DFT results

clean CuO(111) slab, ligand transfer O* + SF4 → O-SF3* + F*, which hands F to a top Cu atom (originally bonded to 3 O), 1.39 nm^2 surface supercell
functional: r2SCAN+rVV10
remark: r2SCAN+rVV10 distorts this crystal's cell
length of the new F-Cu bond in the product: 1.97 Å
length of the new S-O bond in the product: 1.79 Å